Simulation summary

| compound | space group | case | method | remark | result | observed |
|---|---|---|---|---|---|---|
| MgZrNb2O8 | C2 | neutral antisite Mg on the Nb sublattice (Mg_Nb) (site 2 of 2), 24 atoms/cell | optB86b-vdW | - | calculated widest gap near the Fermi level 2.943 eV; calculated gap between filled and empty levels 0.000 eV | - |
| La2CoCuO6 | R-3 | (11-20) surface, 10.9 Å film | r2SCAN+rVV10 | doubtful | ionization energy 5.56 eV | - |
| TiW3N4 | Imm2 | (100) face, 4.3 Å thick film | HSE06 | doubtful: it includes the strain energy of another functional's geometry | surface energy 2.90 J/m2 | - |
| Y6Al2N | Fm-3m | - | PBEsol | - | formation energy -0.62 eV/atom | - |
| La3NPBi | P2_1/m | (110) face, 7.7 Å thick film | r2SCAN | - | mean distance to the nearest neighbour 2.596 Å; distance between the film's outermost nuclei 7.100 Å; shortest distance between two atoms 2.151 Å | - |
| KC2N2I | C2/m | B substituting for C, 1 in 8 | HSE06 | - | calculated widest gap near the Fermi level 4.622 eV; calculated gap between filled and empty levels 1.012 eV; net spin moment of the cell 1 μB; largest spin moment on one atom 0.348 μB | - |
| BaIr2B2 | I4/mmm | Cl-on-B substitution (Cl_B), 1 out of 10 | SCAN | doubtful: it includes the strain energy of another functional's geometry | substitution energy 0.05 eV | - |
| anatase (titanium dioxide) | - | (110) face, 5.3 Å thick film | PBEsol | - | surface energy 1.05 J/m2 | TiO2 (anatase, I41/amd): mean surface energy 0.74 J/m² (anhydrous surface) |
| La2ZrPd9 | P4/mmm | neutral native Pd interstitial (Pd_i), relative to the pure elements, supercell of 24 atoms | r2SCAN | - | formation energy 1.94 eV | - |
| La2Cu3Ga4Al | P-4m2 | neutral Cu vacancy (V_Cu) (4-fold site), 30 atoms/cell | r2SCAN | - | density of states within about 0.4 eV of the Fermi level 0.446 states/eV per atom | - |
| CdSnZnO3 | P2_1/m | (010) face, 8.8 Å thick film | HSE06 | doubtful | calculated smallest direct gap 1.943 eV | - |
| CaRhSiN | P4/nmm | neutral Si vacancy, 32-atom cell, from the pure elements | r2SCAN | - | formation energy 5.79 eV | - |